Relaxed structures from a DFT study of CO2 adsorbed on fluorinated rutile SnO2(110), with 4.7 terminal F and 4.7 bridging F per nm²

They can include metastable forms and reference structures, such as a clean host or a free molecule. Learned potentials proposed many of the starting structures, and made any amorphous part.

A slab (CF24O86Sn48), relaxed in r2SCAN+rVV10 with the first 78 atoms held:
159
Lattice="11.7086 0 0 4.0184 10.9974 0 0 0 31" pbc="T T F"
F 2.622 1.834 5.001
F 5.241 3.667 5.001
F 7.865 5.499 5.001
F 10.487 7.33 5.001
F 13.108 9.16 5.001
F 4.019 10.996 5
F 7.162 0.92 5.77
F 9.783 2.751 5.77
F 12.404 4.586 5.769
F 3.317 6.419 5.77
F 5.939 8.251 5.77
F 8.559 10.085 5.769
Sn 11.705 0.003 6.897
Sn 2.618 1.837 6.897
Sn 5.239 3.67 6.898
Sn 7.86 5.502 6.898
Sn 10.481 7.336 6.897
Sn 13.102 9.168 6.897
O 9.626 0.186 7.003
O 4.697 1.655 7.011
O 12.247 2.019 7.004
O 7.318 3.487 7.01
O 3.159 3.853 7.006
O 9.939 5.321 7.011
O 5.781 5.686 7.006
O 12.559 7.154 7.012
O 8.402 7.519 7.005
O 3.473 8.987 7.01
O 11.023 9.352 7.005
O 6.094 10.82 7.011
Sn 5.851 0.004 7.1
Sn 8.472 1.837 7.101
Sn 11.093 3.67 7.098
Sn 13.714 5.503 7.1
Sn 4.627 7.336 7.1
Sn 7.248 9.169 7.099
O 7.161 0.921 8.353
O 9.782 2.755 8.352
O 12.402 4.587 8.352
O 3.316 6.42 8.352
O 5.937 8.254 8.352
O 8.558 10.087 8.352
O 11.704 0.006 8.982
O 2.617 1.838 8.983
O 5.239 3.671 8.984
O 7.86 5.503 8.984
O 10.481 7.336 8.983
O 13.102 9.17 8.983
Sn 1.308 0.92 10.277
Sn 3.929 2.753 10.277
Sn 6.55 4.586 10.278
Sn 9.171 6.419 10.278
Sn 11.792 8.252 10.277
Sn 14.413 10.085 10.277
O 9.217 0.771 10.363
Sn 7.162 0.921 10.416
O 5.106 1.071 10.364
O 11.839 2.604 10.364
Sn 9.783 2.753 10.415
O 7.727 2.903 10.363
O 2.751 4.437 10.364
Sn 12.404 4.586 10.414
O 10.348 4.736 10.364
O 5.373 6.27 10.362
Sn 3.317 6.42 10.415
O 12.969 6.569 10.362
O 7.994 8.103 10.363
Sn 5.938 8.252 10.415
O 3.882 8.402 10.363
O 10.614 9.936 10.362
Sn 8.559 10.085 10.415
O 6.503 10.235 10.362
O 11.706 0.004 11.594
O 2.618 1.837 11.595
O 5.239 3.671 11.595
O 7.86 5.504 11.595
O 10.482 7.336 11.595
O 13.102 9.169 11.594
O 7.161 0.921 12.454
O 9.783 2.754 12.454
O 12.402 4.587 12.453
O 3.315 6.421 12.452
O 5.937 8.255 12.452
O 8.559 10.087 12.453
Sn 11.705 0.005 13.632
Sn 2.617 1.838 13.63
Sn 5.24 3.672 13.636
Sn 7.858 5.502 13.636
Sn 10.481 7.337 13.631
Sn 13.102 9.169 13.632
O 9.649 0.154 13.683
O 4.674 1.689 13.69
O 12.27 1.987 13.683
O 7.295 3.52 13.681
O 3.184 3.82 13.685
O 9.914 5.354 13.69
O 5.803 5.654 13.678
O 12.537 7.187 13.685
O 8.425 7.485 13.686
O 3.449 9.02 13.684
O 11.046 9.319 13.683
O 6.071 10.852 13.685
Sn 5.851 0.005 13.772
Sn 8.472 1.838 13.771
Sn 11.092 3.67 13.772
Sn 13.714 5.503 13.769
Sn 4.627 7.337 13.768
Sn 7.248 9.169 13.77
O 7.163 0.921 15.066
O 9.782 2.753 15.066
O 12.407 4.584 15.064
O 3.318 6.419 15.063
O 5.937 8.25 15.063
O 8.56 10.082 15.064
O 11.704 0.006 15.695
O 2.612 1.84 15.692
O 5.244 3.682 15.7
O 7.846 5.502 15.7
O 10.48 7.341 15.692
O 13.101 9.171 15.695
Sn 1.306 0.922 16.948
Sn 3.928 2.753 16.936
Sn 9.171 6.419 16.936
Sn 11.791 8.254 16.948
Sn 14.411 10.088 16.947
O 9.239 0.741 17.044
O 5.08 1.099 17.031
O 11.861 2.571 17.043
O 7.702 2.938 17.049
O 2.776 4.408 17.046
Sn 6.546 4.59 16.982
O 10.329 4.769 17.031
O 12.944 6.603 17.036
O 8.012 8.07 17.046
O 3.857 8.436 17.037
O 10.637 9.903 17.043
O 6.479 10.269 17.036
Sn 12.404 4.586 17.149
O 5.391 6.242 17.059
Sn 3.312 6.422 17.145
Sn 5.936 8.256 17.146
Sn 8.559 10.085 17.15
Sn 7.159 0.923 17.152
Sn 9.781 2.757 17.152
F 11.705 0.003 18.277
F 2.619 1.838 18.272
F 5.229 3.638 18.275
F 7.892 5.501 18.275
F 10.48 7.334 18.272
F 13.104 9.168 18.277
F 7.155 0.917 19.049
F 9.788 2.758 19.049
F 12.406 4.593 19.047
F 3.287 6.451 19.048
F 5.916 8.289 19.049
F 8.551 10.085 19.047
O 5.867 5.553 20.196
C 5.326 6.319 20.887
O 4.8 7.062 21.598

A slab (CF24O86Sn48), relaxed in r2SCAN+rVV10 with the first 78 atoms held:
159
Lattice="11.7086 0 0 4.0184 10.9974 0 0 0 31" pbc="T T F"
F 2.622 1.834 5.001
F 5.241 3.667 5.001
F 7.865 5.499 5.001
F 10.487 7.33 5.001
F 13.108 9.16 5.001
F 4.019 10.996 5
F 7.162 0.92 5.77
F 9.783 2.751 5.77
F 12.404 4.586 5.769
F 3.317 6.419 5.77
F 5.939 8.251 5.77
F 8.559 10.085 5.769
Sn 11.705 0.003 6.897
Sn 2.618 1.837 6.897
Sn 5.239 3.67 6.898
Sn 7.86 5.502 6.898
Sn 10.481 7.336 6.897
Sn 13.102 9.168 6.897
O 9.626 0.186 7.003
O 4.697 1.655 7.011
O 12.247 2.019 7.004
O 7.318 3.487 7.01
O 3.159 3.853 7.006
O 9.939 5.321 7.011
O 5.781 5.686 7.006
O 12.559 7.154 7.012
O 8.402 7.519 7.005
O 3.473 8.987 7.01
O 11.023 9.352 7.005
O 6.094 10.82 7.011
Sn 5.851 0.004 7.1
Sn 8.472 1.837 7.101
Sn 11.093 3.67 7.098
Sn 13.714 5.503 7.1
Sn 4.627 7.336 7.1
Sn 7.248 9.169 7.099
O 7.161 0.921 8.353
O 9.782 2.755 8.352
O 12.402 4.587 8.352
O 3.316 6.42 8.352
O 5.937 8.254 8.352
O 8.558 10.087 8.352
O 11.704 0.006 8.982
O 2.617 1.838 8.983
O 5.239 3.671 8.984
O 7.86 5.503 8.984
O 10.481 7.336 8.983
O 13.102 9.17 8.983
Sn 1.308 0.92 10.277
Sn 3.929 2.753 10.277
Sn 6.55 4.586 10.278
Sn 9.171 6.419 10.278
Sn 11.792 8.252 10.277
Sn 14.413 10.085 10.277
O 9.217 0.771 10.363
Sn 7.162 0.921 10.416
O 5.106 1.071 10.364
O 11.839 2.604 10.364
Sn 9.783 2.753 10.415
O 7.727 2.903 10.363
O 2.751 4.437 10.364
Sn 12.404 4.586 10.414
O 10.348 4.736 10.364
O 5.373 6.27 10.362
Sn 3.317 6.42 10.415
O 12.969 6.569 10.362
O 7.994 8.103 10.363
Sn 5.938 8.252 10.415
O 3.882 8.402 10.363
O 10.614 9.936 10.362
Sn 8.559 10.085 10.415
O 6.503 10.235 10.362
O 11.706 0.004 11.594
O 2.618 1.837 11.595
O 5.239 3.671 11.595
O 7.86 5.504 11.595
O 10.482 7.336 11.595
O 13.102 9.169 11.594
O 7.162 0.92 12.454
O 9.784 2.753 12.454
O 12.405 4.585 12.453
O 3.318 6.417 12.452
O 5.94 8.251 12.452
O 8.561 10.084 12.453
Sn 11.704 0.002 13.635
Sn 2.619 1.836 13.63
Sn 5.24 3.669 13.632
Sn 7.861 5.502 13.632
Sn 10.483 7.335 13.631
Sn 13.105 9.169 13.635
O 9.65 0.154 13.681
O 4.675 1.687 13.682
O 12.271 1.984 13.691
O 7.296 3.52 13.683
O 3.184 3.819 13.686
O 9.917 5.353 13.682
O 5.805 5.652 13.686
O 12.539 7.187 13.684
O 8.426 7.485 13.686
O 3.452 9.017 13.676
O 11.049 9.317 13.691
O 6.071 10.851 13.685
Sn 5.852 0.004 13.772
Sn 8.473 1.837 13.771
Sn 11.094 3.669 13.771
Sn 13.715 5.502 13.769
Sn 4.628 7.335 13.768
Sn 7.249 9.168 13.77
O 7.163 0.922 15.066
O 9.782 2.753 15.065
O 12.403 4.59 15.064
O 3.316 6.422 15.063
O 5.936 8.254 15.063
O 8.556 10.088 15.064
O 2.624 1.832 15.692
O 5.242 3.667 15.695
O 7.863 5.5 15.695
O 10.484 7.328 15.692
O 13.118 9.167 15.7
O 15.72 10.987 15.7
Sn 1.308 0.92 16.936
Sn 3.931 2.751 16.948
Sn 6.553 4.583 16.947
Sn 9.173 6.417 16.948
Sn 11.793 8.252 16.936
O 9.243 0.735 17.047
O 5.084 1.101 17.044
O 11.865 2.574 17.029
O 7.707 2.933 17.045
O 2.776 4.401 17.033
O 10.326 4.767 17.044
O 5.398 6.234 17.035
O 12.952 6.601 17.048
O 8.02 8.068 17.033
O 10.635 9.901 17.029
Sn 14.417 10.08 16.981
O 6.479 10.262 17.049
Sn 12.405 4.586 17.149
Sn 3.319 6.413 17.146
Sn 5.943 8.248 17.146
O 3.864 8.428 17.063
Sn 8.56 10.084 17.15
Sn 7.164 0.916 17.152
Sn 9.786 2.75 17.151
F 11.714 0.036 18.275
F 2.617 1.835 18.271
F 5.24 3.67 18.277
F 7.86 5.502 18.277
F 10.484 7.337 18.272
F 13.07 9.171 18.274
F 7.159 0.913 19.049
F 9.792 2.754 19.048
F 12.413 4.584 19.047
F 3.342 6.372 19.048
F 5.975 8.212 19.049
F 8.559 10.076 19.047
O 3.397 9.095 20.195
C 3.933 8.325 20.885
O 4.455 7.577 21.595

A slab (CF24O86Sn48), relaxed in r2SCAN+rVV10 with the first 78 atoms held:
159
Lattice="11.7086 0 0 4.0184 10.9974 0 0 0 31" pbc="T T F"
F 2.622 1.834 5.001
F 5.241 3.667 5.001
F 7.865 5.499 5.001
F 10.487 7.33 5.001
F 13.108 9.16 5.001
F 4.019 10.996 5
F 7.162 0.92 5.77
F 9.783 2.751 5.77
F 12.404 4.586 5.769
F 3.317 6.419 5.77
F 5.939 8.251 5.77
F 8.559 10.085 5.769
Sn 11.705 0.003 6.897
Sn 2.618 1.837 6.897
Sn 5.239 3.67 6.898
Sn 7.86 5.502 6.898
Sn 10.481 7.336 6.897
Sn 13.102 9.168 6.897
O 9.626 0.186 7.003
O 4.697 1.655 7.011
O 12.247 2.019 7.004
O 7.318 3.487 7.01
O 3.159 3.853 7.006
O 9.939 5.321 7.011
O 5.781 5.686 7.006
O 12.559 7.154 7.012
O 8.402 7.519 7.005
O 3.473 8.987 7.01
O 11.023 9.352 7.005
O 6.094 10.82 7.011
Sn 5.851 0.004 7.1
Sn 8.472 1.837 7.101
Sn 11.093 3.67 7.098
Sn 13.714 5.503 7.1
Sn 4.627 7.336 7.1
Sn 7.248 9.169 7.099
O 7.161 0.921 8.353
O 9.782 2.755 8.352
O 12.402 4.587 8.352
O 3.316 6.42 8.352
O 5.937 8.254 8.352
O 8.558 10.087 8.352
O 11.704 0.006 8.982
O 2.617 1.838 8.983
O 5.239 3.671 8.984
O 7.86 5.503 8.984
O 10.481 7.336 8.983
O 13.102 9.17 8.983
Sn 1.308 0.92 10.277
Sn 3.929 2.753 10.277
Sn 6.55 4.586 10.278
Sn 9.171 6.419 10.278
Sn 11.792 8.252 10.277
Sn 14.413 10.085 10.277
O 9.217 0.771 10.363
Sn 7.162 0.921 10.416
O 5.106 1.071 10.364
O 11.839 2.604 10.364
Sn 9.783 2.753 10.415
O 7.727 2.903 10.363
O 2.751 4.437 10.364
Sn 12.404 4.586 10.414
O 10.348 4.736 10.364
O 5.373 6.27 10.362
Sn 3.317 6.42 10.415
O 12.969 6.569 10.362
O 7.994 8.103 10.363
Sn 5.938 8.252 10.415
O 3.882 8.402 10.363
O 10.614 9.936 10.362
Sn 8.559 10.085 10.415
O 6.503 10.235 10.362
O 11.706 0.004 11.594
O 2.618 1.837 11.595
O 5.239 3.671 11.595
O 7.86 5.504 11.595
O 10.482 7.336 11.595
O 13.102 9.169 11.594
O 7.16 0.922 12.453
O 9.782 2.756 12.452
O 12.404 4.588 12.453
O 3.316 6.42 12.453
O 5.938 8.253 12.453
O 8.557 10.086 12.453
Sn 11.703 0.004 13.636
Sn 2.618 1.838 13.63
Sn 5.239 3.671 13.632
Sn 7.86 5.504 13.632
Sn 10.481 7.337 13.631
Sn 13.104 9.171 13.635
O 9.648 0.156 13.677
O 4.674 1.688 13.685
O 12.27 1.986 13.685
O 7.295 3.521 13.685
O 3.183 3.82 13.683
O 9.916 5.354 13.685
O 5.804 5.653 13.684
O 12.538 7.188 13.69
O 8.425 7.486 13.683
O 3.45 9.019 13.681
O 11.048 9.319 13.685
O 6.07 10.853 13.69
Sn 5.851 0.004 13.77
Sn 8.472 1.838 13.768
Sn 11.094 3.67 13.769
Sn 13.715 5.504 13.772
Sn 4.627 7.336 13.771
Sn 7.248 9.169 13.772
O 7.164 0.92 15.063
O 9.783 2.752 15.063
O 12.405 4.583 15.064
O 3.318 6.42 15.065
O 5.937 8.251 15.066
O 8.562 10.083 15.064
O 11.693 0.003 15.699
O 2.618 1.842 15.692
O 5.239 3.671 15.695
O 7.859 5.504 15.695
O 10.477 7.338 15.692
O 13.108 9.181 15.699
Sn 1.308 0.92 16.936
Sn 3.928 2.755 16.948
Sn 6.548 4.589 16.947
Sn 9.17 6.42 16.948
Sn 11.793 8.251 16.936
O 5.082 1.104 17.037
O 11.858 2.571 17.045
O 7.703 2.937 17.038
O 2.775 4.404 17.043
O 10.325 4.77 17.037
O 5.394 6.239 17.044
O 12.945 6.597 17.031
O 8.017 8.07 17.043
O 3.857 8.437 17.049
O 10.64 9.906 17.045
Sn 14.411 10.089 16.981
O 6.485 10.267 17.031
O 9.238 0.743 17.057
Sn 7.159 0.923 17.146
Sn 9.782 2.757 17.146
Sn 12.405 4.585 17.149
Sn 8.56 10.085 17.15
Sn 3.315 6.422 17.151
Sn 5.937 8.255 17.152
F 0.03 0.002 18.274
F 2.617 1.835 18.271
F 5.241 3.669 18.277
F 7.861 5.501 18.277
F 10.484 7.336 18.271
F 13.093 9.137 18.274
F 7.136 0.95 19.049
F 9.765 2.787 19.049
F 12.398 4.585 19.047
F 3.31 6.415 19.049
F 5.944 8.257 19.049
F 8.563 10.09 19.047
O 9.722 0.053 20.2
C 9.183 0.822 20.889
O 8.66 1.569 21.599
